Calculated properties

Calculations on a N atom occupying an O lattice site in B1 MgO (overall spin moment 1 μB when the defect charge is +4, 0 μB when it is +3) with HISS (remark: it has rearranged away from the named sites; an unsure charge correction; such values missed their lab check) yield a Franck–Condon shift d$_{FC}$ in charge state +4, from the geometry of charge state +3 of 1.74 eV, a Huang–Rhys factor S for relaxation in charge state +4 from the geometry of charge state +3 of 23, a ħω_eff, charge state q = +4, along the +4/+3 configuration coordinate of 73 meV, a Franck–Condon shift d$_{FC}$ in charge state +3, from the geometry of charge state +4 of 1.77 eV, a Huang–Rhys factor S for relaxation in charge state +3 from the geometry of charge state +4 of 25 and a ħω_eff, charge state q = +3, along the +4/+3 configuration coordinate of 66 meV. Calculations on Cu on La's site in hexagonal La2O3 (space group P-3m1) (charge -1, spin 1/2, about Cs symmetry, nucleus: O with 1 Cu at 2.12 Å and 5 La at 2.63 to 2.94 Å, 2.12 Å from the atom with the most spin) with HSE06 yield an oxygen-17 hyperfine interaction tensor eigenvalue closest to zero of -20.5 MHz, a principal component of A(¹⁷O) with the second-largest magnitude of -20.7 MHz, a ¹⁷O HFC principal value A$_{ii}$ (greatest in magnitude) of -71.7 MHz and a core spin-polarisation contribution to A$_{iso}$(¹⁷O) of 14.4 MHz. With RPBE ΔSCF on r2SCAN+rVV10 geometries, we obtain for an O atom (in C6H5CoO; bonded to C, and to Cu of the surface) of the adsorbed product of the step CoCp(CO)2 → Co(C5H5)(CO)* + CO* on clean Cu(100) surface (at a coverage of 0.99/nm²) (remark: its lab check passed, but had no case like this; the product may have lower forms) an O 1s binding energy (referenced to the Fermi level, calibrated to one measured line) of 531.43 eV. With CCSD(T)//ωB97X-D3(BJ), we obtain for gaseous GaMe2(iBu) (name: isobutyldimethylgallium) (remark: not checked against measurements; the ion is at best metastable) an adiabatic EA of -0.05 eV and a VDE (anion) of 0.69 eV. With r2SCAN+rVV10, we obtain for the reaction Zr* + 4 F* + Zn(C2H5)2(g) → Zr vacancy + ZrF3(C2H5)(g) + ZnF(C2H5)(g) at a top Zr atom (originally bonded to 6 F; already out on the surface, 6.4 Å from its lattice site) on fluorinated (-111) surface of monoclinic ZrO$_{2}$ with 18.0 F atoms per nm² (on a reconstructed surface, cell area 1.33 nm²) (remark: this method missed its lab check on which materials etch; the surface has many rebuilt forms, and lower ones may exist; the surface is metastable, as it has a lower form) an overall reaction energy per atom removed of 3.65 eV. With optB88-vdW on rev-vdW-DF2 geometries, we obtain for an ordered monolayer of the alkyne C20H38 (R-C≡CH → RCC* + ½ H2, R = octadecyl) on bare Ir(111) surface (remark: not checked against measurements; a thicker slab probably binds a little more strongly; a small difference, which magnifies errors) a reaction energy per additional molecule as coverage goes from 3.93 to 4.49 nm⁻² (negative if favourable) of -2.6 eV and a reaction energy per additional molecule as coverage goes from 4.49 to 5.24 nm⁻² (negative if favourable) of -1.8 eV. With r2SCAN, we obtain for a Ga atom (bonded to 4 O at 1.85 to 1.87 Å) in amorphous In-Ga-Zn oxide (In:Ga:Zn = 1:1:2) (defect-free, quenched sample 7) (remark: such values missed their lab check; a learned potential made the glass) a ⁷¹Ga quadrupole coupling constant (C_Q) of -6.6 MHz and an electric-field-gradient (EFG) asymmetry η of 0.40. Calculations on substitutional F at the O site in a-InGaZnO with In:Ga:Zn = 2:2:1 (at an O site with original In–O bond lengths of 2.05, 2.13 and 2.16 Å) with r2SCAN (remark: a learned potential made the glass; not checked against measurements; one site in one model; includes a lasting rearrangement of the glass) yield a (-/+) CTL below the CBM of -0.43 eV.